gaseous BMe(NH2)2, name: diamino(methyl)borane
functional: ωB97X-D3(BJ)
zero point energy (ZPE): 2.587 eV

gaseous CrO2(NH2)2, name: diamidodioxochromium
functional: ωB97M-V without VV10//ωB97X-D3(BJ)
remark: not checked against measurements; a structure keeps a stray imaginary mode
mean static electronic polarizability ⟨α⟩: 9.16 Å^3

reaction Mo((CH3)3CN)2(N(CH3)2)(NH)* + H* → Mo((CH3)3CN)2(NH)* + HN(CH3)2* on Mo/N-terminated β-Mo2N(001)
functional: harmonic transition-state theory on optB88-vdW//rev-vdW-DF2
remark: the same calculation in rev-vdW-DF2 missed its lab check on barriers; the program warned about an electronic state; the saddle is only one stage's, and another may be higher; DFT didn't follow the whole path
log10 of the forward rate constant in s⁻¹ at 200 °C, per site at unit coverages: -5.2
log10 of the forward rate constant in s⁻¹ at 300 °C, per site at unit coverages: -2.1
log10 of the forward rate constant in s⁻¹ at 400 °C, per site at unit coverages: 0.1
log10(k$_{rev}$/s⁻¹) at 300 °C, per site at unit coverages: 1.9

gas-phase oxidative addition Ru(tmm)(CO)2 + CH3CH2I → Ru(C2H5)(tmm)I(CO)2, tmm: trimethylenemethane
functional: transition-state theory with Eckart tunneling on r2SCAN-D4//ωB97X-D3(BJ)
remark: the same calculation in ωB97M-V missed its lab check on rates; may be far slower at low pressure; backside and radical paths weren't searched
log10(k$_∞$/cm³ molecule⁻¹ s⁻¹) at 100 °C: -21.9
log10(k$_∞$/cm³ molecule⁻¹ s⁻¹) at 200 °C: -20.5
log10(k$_∞$/cm³ molecule⁻¹ s⁻¹) at 300 °C: -19.6
log10(k$_∞$/cm³ molecule⁻¹ s⁻¹) at 400 °C: -18.9